Computed values

Formula, Space group, Case, Method, Result, lab value
Mg2ZnCl6, -, sheet, HSE06@PBE, electron affinity χ 2.80 eV, -
Sc3InAl2N6, Cm, "+1.5% biaxial strain parallel to (001), zero out-of-plane strain", r2SCAN+D3(BJ), conduction-band effective mass 0.51 m_e, -
thenardite-type silver sulfate, -, "(100) biaxial strain, ε = -3%", HSE06@PBE, computed smallest valence-to-conduction band gap at the same k-point 3.328 eV, -
BiVSe4, P-6m2, -, PBE, density of states N(E) averaged over approximately EF ± 0.2 eV 0.561 states/eV per atom; electron spin polarization in an energy window around EF -8.52 %; maximum spin magnetic moment on a single atom 1.041 Bohr magnetons, -
Mg6LuHf, P-6m2, -, PET-OMAD-S (machine-learned potential), enthalpy of formation 0.08 eV/atom, -
zinc blende indium antimonide, F-43m, -, PBE, incompressibility 37 GPa, bulk modulus 47 GPa (zincblende)
Hf4ZrC2N3, Imm2, -1.5% biaxial strain in the (001) plane, PBE, a-axis lattice constant 3.203 Å; cell length b 4.519 Å; unit-cell edge length c 16.39 Å; mass per unit volume 12.19 g/cm3; ⟨dNN⟩ 2.254 Å; smallest first-neighbour distance of nitrogen 2.246 Å, -
ordered ScGa0.5Al0.5Se3, Cm, -, HSEsol, computed Eg 0.95 eV, -